Rb2PbSe2O8 [R-3m, no. 166]
functional: PBEsol
hole effective mass (harmonic mean over directions): 2.771 m_0
polycrystalline shear modulus in the Voigt-Reuss-Hill approximation: 17.30 GPa
VRH-averaged elastic modulus E: 45.14 GPa
elastic constant C11: 62.15 GPa
elastic constant C12: 32.40 GPa

NiAu2 [I4/mmm]
functional: r2SCAN
remark: without LO-TO splitting
highest Γ-point phonon frequency: 208 cm⁻¹

Nb7MoC4 [P3m1, no. 156]
functional: SG4
mean atomic volume: 13.6 Å³ per atom

Mg3Sn2ZnO6 [Pm, no. 6]
functional: rVV10
mean atomic volume: 13.3 Å³ per atom

NiSn2 [Fm-3m, no. 225]
functional: r2SCAN
calculated band gap E_g: 0.00 eV

PdPt5Ag2 [Immm, no. 71]
functional: WC
near-Fermi-level density of states (DOS, window half-width ≈ 0.2 eV): 0.969 states/eV per atom

Mo4Ru3Al [P4/mmm, no. 123]
functional: PET-OMAD-S (machine-learned potential)
formation energy per atom: -0.01 eV atom⁻¹

In3GaB2As6 [P3m1, no. 156]
functional: HSE06
calculated band gap E_g: 0.00 eV

V4CoZn [P4/mmm, no. 123]
functional: rSCAN
remark: doubtful: it includes the strain energy of another functional's geometry
formation energy per atom: -0.01 eV atom⁻¹

SrZn4S5 [C2/m]
functional: r2SCAN
electron effective mass: 0.43 m_0

Ta2Mo [P4/mmm, no. 123]
functional: MACE-MPA-0 (machine-learned potential)
mean atomic volume: 17.4 Å³ per atom

GaAl6Sb7 [I-4m2]
functional: LDA
formation energy per atom: -0.13 eV atom⁻¹